{"compound": "NaLiTaNbO6", "space_group": "C2, No. 5", "method": "MACE-MPA-0 (machine-learned potential)", "remark": "doubtful: the cell and its end members may not have kept one structure", "energy of mixing from Li2TaNbO6 and Na2TaNbO6 in the C2 structure [meV/atom]": 1.243}